crystal, space group, method, energy of mixing from GeO2 and TiO2 in the Pbcn structure [meV/atom]
Ti₃GeO₈, "P2, No. 3", PET-MAD-S 1.6 (machine-learned potential), 8.476